Simulation summary

Calculations on the initial uptake of bis(ethylcyclopentadienyl)ruthenium after the inhibitor benzotriazole (100 Pa; a layer with a one-molecule gap in each cell wherever it stays) on clean Ru(0001) vs. a-Si3N4 bearing 4.3 NH2/nm² and 4.3 NH/nm² (precursor pressure of 10 Pa) with transition-state theory on optB88-vdW//r2SCAN+rVV10 (no better than guessing on published processes) (remark: r2SCAN+rVV10 missed its lab check on sticking probabilities; first steps on ideal surfaces, not a film's selectivity; one patch of a glass that a learned potential made; the slab has a lower form; this approach missed its lab check on selectivity; uptake on Ru(0001) may be too high) yield a base-10 logarithm of the uptake rate on Ru(0001) relative to Si3N4 at 250 °C of 19.4 and a base-10 logarithm of the uptake rate on Ru(0001) relative to Si3N4 at 350 °C of 17.2.